Task: estimate the LAK on r²SCAN geometries result for a Ga atom (neighbours O at 1.80 and 1.83 Å; H at 1.90 Å; nearest metal Zn at 2.83 Å; 1.9 Å from the defect) with the most spin in its sphere at an O vacancy holding one H (charge 0; as H on metal; the missing O was bonded to 2 Ga and 1 Zn; nearest metals Ga at 2.1 Å, Ga at 2.5 Å, Zn at 2.7 Å, Ga at 3.4 Å and In at 3.4 Å) in a-InGaZnO₄ at a low density of 5.24 g/cm³ (remark: a learned potential made the glass; this form is never the stable one in HSE06).
Answer: net s spin on the atom (in its PAW sphere) 0.172 electrons, net p spin on the atom (in its PAW sphere) 0.116 electrons and net d spin on the atom (in its PAW sphere) 0.002 electrons